Calculated properties

[r²SCAN+rVV10 shifted to the HSE06 gap] Ce(SO4)2·4H2O (Fddd): static refractive index n(0) = 1.79, clamped-ion dielectric permittivity ε(∞) = 3.21, refractive index at a wavelength of 589 nm = 1.93, optical birefringence (λ → ∞) = 0.171, birefringence at a wavelength of 589 nm = 0.269, E_onset (direct absorption, α = 1/μm) = 2.74 eV; vs experiment: Ce(SO4)2(H2O)4 (phase not stated): refractive index 1.784 (single crystal, greatest principal value, orange form)
[r²SCAN+rVV10 shifted to the HSE06 gap] BaY2PdSe4 (Cmcm): static refractive index n(0) = 2.79, clamped-ion dielectric permittivity ε(∞) = 7.76, refractive index at a wavelength of 589 nm = 3.00, optical birefringence (λ → ∞) = 0.111, birefringence at a wavelength of 589 nm = 0.239, E_onset (direct absorption, α = 1/μm) = 1.48 eV
[r²SCAN shifted to the HSE06 gap] SrMg3TiN4 (I41/a, #88): static refractive index n(0) = 2.27, clamped-ion dielectric permittivity ε(∞) = 5.14, refractive index at a wavelength of 589 nm = 2.37, optical birefringence (λ → ∞) = 0.053, birefringence at a wavelength of 589 nm = 0.071, Abbe value = 17
[r²SCAN shifted to the HSE06 gap] ScIn(PO4)2 (I-4m2, #119): static refractive index n(0) = 1.79, clamped-ion dielectric permittivity ε(∞) = 3.21, refractive index at a wavelength of 589 nm = 1.81, optical birefringence (λ → ∞) = 0.077, birefringence at a wavelength of 589 nm = 0.080, Abbe value = 57